At the r²SCAN level, a defect pair of a sulfur-on-nitrogen substitution and an aluminum vacancy in wurtzite aluminum nitride (space group No. 186) (charge -2) shows a Bader charge of N (mean over 2 atoms 2.5 Å from the defect's centre) of -2.31 e, a Bader charge of Al (mean over 2 atoms 2.6 Å from the defect's centre) of 2.37 e, a Bader charge of Al (one atom 2.7 Å from the defect's centre) of 2.37 e, a Bader charge of N (one atom 2.7 Å from the defect's centre) of -2.35 e, a Bader charge of Al (one atom 2.9 Å from the defect's centre) of 2.40 e and a Bader charge of N (one atom 3.0 Å from the defect's centre) of -2.40 e.
According to HSE, CrB-type VB (space group Cmcm) (remark: not checked against measurements) has a ballistic conductance per area (across the (111) plane) of 0.507 ×10¹⁵ S/m² and a ballistic conductance per area (mean over all planes) of 0.517 ×10¹⁵ S/m².
According to r2SCAN on r2SCAN+rVV10 geometries, a free-standing (001) slab of tetragonal (P42/nmc) ZrO$_2$ with 6 cation layers (indexed on a 3.6 × 3.6 × 5.2 Å cell, 2×1 cell, bare) (remark: not checked against measurements) has a surface energy (mean of both faces) of 1.4 J/m2, an energy relative to the bulk monoclinic (P21/c) phase of 451.6 meV per cation, an energy of the crystal that it was cut from relative to the bulk monoclinic (P21/c) phase of 79.8 meV per cation and a magnitude of the difference between its faces' vacuum levels of 0.00 eV.
At the harmonic transition-state theory on RPBE//rev-vdW-DF2 level, the reaction Mo(HBr)(NH)Br2* → Mo(NH)Br2* + HBr* on Mo/N-terminated β-Mo2N(001) (remark: the saddle has no imaginary mode on a rigid slab) shows a log10 of the forward rate constant in s⁻¹ (200 °C) of 10.3, a log10 of the forward rate constant in s⁻¹ (300 °C) of 10.7, a log10 of the forward rate constant in s⁻¹ (400 °C) of 11.0 and a log10 of the backward rate constant in s⁻¹ (300 °C, per site at unit coverages) of 10.2.
At the ωB97X-D3(BJ) level, the gas-phase silylation InF3 + SiH4 → In(SiH3)F2 + HF shows a In-F distance (reacting bond in the first reactant) of 1.92 Å, a In-F Mayer bond order (reacting bond in the first reactant) of 0.91, a Hirshfeld charge on the In in the first reactant of 0.99 e, a H-Si distance (reacting bond in the second reactant) of 1.48 Å and a H-Si Mayer bond order (reacting bond in the second reactant) of 0.96.
At the harmonic transition-state theory on RPBE//rev-vdW-DF2 level, Ru(CO)$_3$(a) → Ru(CO)$_2$(a) + CO(a) on the ruthenium (10$\bar{1}$1) surface (remark: the barrier may be too low, as DFT didn't follow the whole path; an earlier saddle may be higher) shows a log10 of the backward rate constant in s⁻¹ (300 °C, per site at unit coverages) of 7.8.
At the scalar-relativistic ωB97M-V level, an isolated neutral Se–La atom pair (lowest electronic state found, head-on collision, by centre-of-mass energy) (remark: not checked against measurements) shows a distance of closest approach (at 1 eV) of 1.915 Å, a distance of closest approach (at 3 eV) of 1.857 Å, a distance of closest approach (at 10 eV) of 1.715 Å, a distance of closest approach (at 30 eV) of 1.505 Å, a distance of closest approach (at 100 eV) of 1.210 Å and a distance of closest approach (at 300 eV) of 0.933 Å.
According to r2SCAN+rVV10//rev-vdW-DF2, the reaction CNH* → NH* + C* on Ni/Si-terminated NiSi(010) (axes b < a < c) (remark: the same calculation in rev-vdW-DF2 missed its lab check) has an activation barrier from the adsorbed reactant of 1.13 eV.
At the r²SCAN level, O interstitial in amorphous InGaZnO$_4$ (cooling rate 3 K/ps) (charge 0, as a peroxide ion, with O bonded to Ga at 1.92 Å, In at 2.22 Å, and O bonded to Ga at 1.94 Å, In at 2.14 Å) (remark: a learned potential made the glass) shows a O-O bond length of 1.449 Å, a highest harmonic wavenumber of the defect's atoms, with the host held of 956 cm-1 and a mean Bader charge of that O of -0.70 e.
According to r2SCAN-D4//ωB97X-D3(BJ), O⁻ formation from gaseous CrO(OH) by electron-induced ion-pair dissociation, leaving Cr(OH)⁺ (remark: not checked against measurements) has a thermochemical threshold energy at 0 K of 11.97 eV.
According to PBE0-D3(BJ)//ωB97X-D3(BJ), the gas-phase dissociative ionization e⁻ + SiH(OEt)2 → Si(OEt)2 + H⁺ + 2 e⁻ (remark: not checked against measurements) has a thermochemical threshold energy at 0 K of 15.42 eV.
At the r2SCAN+rVV10 level, a freestanding (11$\bar{2}$0)-oriented α-Al$_2$O$_3$ (corundum structure, R$\bar{3}$c) film 6 cation layers thick (indexed on a 4.8 × 4.8 × 13.0 Å cell, with 4 H2O taken up on each face per 36 Å² cell) (remark: not checked against measurements) shows a surface stress along the cell's 5.12 Å edge (positive if tensile) of -3.29 N/m, a surface stress perpendicular to the cell's 5.12 Å edge (positive if tensile) of -0.49 N/m and a magnitude of the shear surface stress along the cell's 5.12 Å edge of 0.84 N/m.
According to PBEsol + spin-orbit coupling + Boltzmann transport, bcc W(100) slab with one Ta adsorbate atom per surface supercell (161 Å² surface cell) (remark: the same calculation in r2SCAN missed its lab check; the bare face reconstructs in this cell) has a diffuseness 1 - p of electron scattering (share of drift momentum lost, 0 if specular) of 0.633, an added resistivity times thickness per surface of a thick film of 12.79 μΩ cm nm, a diffuse-scattering cross-section per defect of 33.8 Å² and a rise in resistivity times thickness over the clean surface's, scaled to one defect per nm² of 6.82 μΩ cm nm.
According to r²SCAN, an In atom (bonded to 6 O; 3.57 Å from the defect) at interstitial H (charge -1; as H on metal; nearest metals Ga at 1.7 Å, Ga at 1.8 Å, In at 2.7 Å, Zn at 3.0 Å and Ga at 3.3 Å) in amorphous In-Ga-Zn oxide (In:Ga:Zn = 2:1:2) (remark: such values missed their lab check, which had only other elements; a learned potential made the glass; usually not the lowest form at this charge) has a quadrupole coupling C_Q of ¹¹⁵In of 172 MHz and a field-gradient asymmetry η of 0.88.
According to r2SCAN+rVV10, an isolated slab with 6 metal-atom layers built from bulk ferroelectric Pca21 Hf$_{0.5}$Zr$_{0.5}$O$_2$ in the (100) orientation (polar axis c, Hf and Zr in alternate planes, with 1 NH3 taken up on each face per 26 Å² cell) (remark: not checked against measurements; sensitive to the arrangement of H; the k-mesh can miss a band edge) has an ionisation energy (polarization's positive face) of 5.76 eV, an ionisation energy (polarization's negative face) of 5.99 eV, an electron affinity (polarization's positive face) of 2.02 eV, an electron affinity (polarization's negative face) of 2.25 eV and a calculated band gap (counting any surface states) of 3.7 eV.
At the HSE06 (partly with r2SCAN force constants) + T-matrix and Boltzmann transport level, an antimony-on-indium substitution in bixbyite indium oxide (S6-symmetric In site, charge +2, no free-carrier scattering, 1e20 defects/cm³) (remark: the same calculation in r2SCAN missed its lab check on dopants that give free carriers; the defect's scattering is probably a little low) shows a mean phonon-defect scattering rate from the force-constant change alone (0.5 THz) of 0.0061 ns⁻¹, a mean phonon-defect scattering rate from the force-constant change alone (1 THz) of 0.10 ns⁻¹, a mean phonon-defect scattering rate from the force-constant change alone (1.5 THz) of 0.54 ns⁻¹, a mean phonon-defect scattering rate from the force-constant change alone (2 THz) of 1.9 ns⁻¹, a mean phonon-defect scattering rate from the force-constant change alone (3 THz) of 19 ns⁻¹ and a mean phonon-defect scattering rate from the force-constant change alone (4 THz) of 53 ns⁻¹.
At the LC-ωPBE-D3(BJ)/SMD//B3LYP-D4 level, the oxidation of the Si-Ge bond in the SiGe cluster model SiHF$_2$-GeH$_3$ by aqueous peracetic acid (3 further explicit waters, etchant at 1 mol/L, multistep oxidation) (remark: this method missed its lab check; ωB97M-V's barriers for Ge and SiGe are far above those from measured etch rates) shows a Gibbs energy barrier at 25 °C (largest rise from the reactants or any minimum reached first) of 64.1 kJ/mol and a log10 of the Eyring rate per bond in s⁻¹ (25 °C, 1 mol/L of etchant) of 1.6.
At the GGA-PBEsol level, Ru substituting for Ni at the Σ5 (310)[001] symmetric tilt grain boundary in NiAl with the CsCl structure (one solute atom per 0.78 nm²) (remark: not checked against measurements) shows a Rice-Wang change in the work of separation per solute atom (negative if embrittling) (solute left where the cleavage finds it) of 0.63 eV.
At the HSE06-D3(BJ)//r2SCAN+rVV10 with a ωB97M-V cluster correction level, the etch step H(g) → H (on the site's neighbour Si), with the surface's Ge-Si parted (the first reaction of H• near the Si-Si back bond of (*GeF)(*Si)2SiF) on dimerized Si$_{0.5}$Ge$_{0.5}$(100)-(2×1) with all dimer atoms singly capped by fluorine (at a site with one Si that starts bonded to Si at 2.35, Ge at 2.40, Ge at 2.40 and Ge at 2.40 Å, 1.22 nm² cell) (remark: not checked against measurements; one random arrangement of the alloy) shows a reaction energy (from the separated reactants to the product) of -1.18 eV.
At the RPBE level, a single Ta adatom at a triangular-microfacet step edge (B step) on the (111) face of Cu (remark: the adatom is metastable, as it's lower once it enters or rearranges the surface; functionals disagree on its spin) shows an energy at the step's foot relative to the terrace of -1.091 eV.
According to r2SCAN + T-matrix and Boltzmann transport, interstitial Al in 4H-SiC (space group P63mc) (4H polytype, charge +3, no free-carrier scattering, 1e20 defects/cm³, 300 K, relaxation-time approximation) (remark: this method missed its lab check on dopants that give free carriers; the defect's scattering is probably a little low) has a phonon frequency (below which 50% of the heat is carried) of 3.6 THz and a phonon mean free path (below which 50% of the heat is carried) of 1200 nm.
According to PBE0-D3(BJ)/SMD//B3LYP-D4, the breaking of the germanium-germanium bond in GeF$_3$-GeH$_3$ (a molecular model of germanium) by liquid water (3 further explicit waters, in pure water, an alternative to the lowest path found, associative path) (remark: this method missed its lab check; ωB97M-V's barriers for Ge and SiGe are far above those from measured etch rates) has a Gibbs energy barrier at 25 °C (largest rise from the reactants or any minimum reached first) of 188.5 kJ/mol.
At the r2SCAN+rVV10 level, monoclinic HfO$_2$, space group P21/c, doped with erbium (6.25% of cation sites) and containing 1.56% compensating oxygen vacancies (clamped to the polar phase's (001) plane at -2% biaxial strain, in its own lowest orientation, one quasi-random Hf30Er2O63 cell) shows a volume per cation site of 33.64 Å³ and a mean in-plane stress (positive if tensile) of -10.1 GPa.
At the GGA-PBEsol level, TiO$_2$:Mg,H (rutile, 1 Mg_Ti + 2 H_i in 16 f.u.) (lowest arrangement found, stress-free, space group P1, the ideal rutile cell's axes a ≤ b, single domain at 0 K and fixed strain) (remark: the same calculation in r2SCAN+rVV10 missed its lab check; the rutile cell can't hold a distortion that may lower it; a very soft mode makes the permittivity uncertain along one axis; functionals disagree over twofold along one direction; functionals disagree on whether it's polar; the cell is polar, so this may be a frozen ferroelectric's response; undoped rutile TiO2 comes out much too soft) shows a lowest principal static permittivity of 126, a middle principal static permittivity of 187 and a highest principal static permittivity of 770.
According to HSE06-D3(BJ)//r2SCAN+rVV10, the etch step (*Ge)2(*GeH)GeH + CF2(g) → (*Ge)(*GeH)GeH-CF2-*Ge (CF2 inserting into the Ge-Ge back bond) on H-terminated Ge(100)-(2×1) (one H per dimer atom) (1.28 nm² cell) (remark: not checked against measurements) has an adsorption energy before reaction (negative if bound) of -0.18 eV and a reaction energy (from the separated reactants to the product) of -1.40 eV.
According to HSE06 on r2SCAN+rVV10 geometries, antipolar orthorhombic (Pbca) HfO$_2$ doped with 3.12 cat.% Sr, charge-compensated by oxygen vacancies on 1.56% of the O sites (clamped to the polar phase's (111) plane at +3% biaxial strain, in its own lowest orientation, one quasi-random Hf31SrO63 cell) (remark: not checked against measurements) has a highest filled level relative to the polar Pca21 film's (aligned at the anions) of -0.03 eV and a lowest empty level relative to the polar Pca21 film's (aligned at the anions) of 0.43 eV.
At the GGA-PBEsol level, SrPtIn (space group No. 62) (r2SCAN structure, axes b < a < c) shows a mean Fermi velocity of 5.59 ×10⁵ m/s.
At the PBEsol + dilute-defect thermodynamics with r2SCAN vibrations level, silicon on the cobalt site in cobalt disilicide (space group No. 225) (remark: not checked against measurements; the vibrations may not be converged with the k-points) shows a log10 of the equilibrium concentration per lattice site at 400 °C (stoichiometric crystal) of -6.6, a log10 of the equilibrium concentration per lattice site at 400 °C (0.2 at.% excess Co) of -11.8 and a log10 of the equilibrium concentration per lattice site at 400 °C (0.2 at.% excess Si) of -2.7.
According to HSE06 on r2SCAN geometries, Ag migration by the interstitial mechanism in MoN (space group Pnma) (axes b < c < a) (remark: not checked against measurements; the perfect host can distort, which makes this less sure; a hybrid on so coarse a k-mesh is unreliable in a metal) has a migration barrier (along [010]) of 2.54 eV.
At the CCSD(T)//PBE0-D3(BJ) level, the gas-phase reaction Al(C2H5)2(CH3O) → Al(C2H5)(CH3O)(CH2) + CH3 (remark: not checked against measurements) shows a reaction enthalpy at 298 K of 338.6 kJ/mol.
At the r2SCAN + harmonic transition-state theory level, an O vacancy near the interface of amorphous Al2O3 on amorphous InGa3Zn2O8 (2.0 Å into the amorphous Al2O3 from interface 1, total charge +1, reaction: H in the O vacancy → the vacancy + H on a nearby anion) (remark: one path at one site in one model; the products have a lower arrangement; only H's modes are counted; no tunnelling; not checked against measurements) shows a kinetic isotope effect on the reverse rate, hydrogen over deuterium (at 125 °C) of 3.8 and a kinetic isotope effect on the reverse rate, hydrogen over deuterium (at 400 °C) of 2.2.
According to rev-vdW-DF2, *CH$_3$N(CH$_2$)CH$_3$ → *CH$_3$N(CH$_2$)CH$_2$ + *H on RuAl(100) (Al-terminated) (remark: not checked against measurements) has a reaction energy (each species adsorbed separately) of 0.14 eV.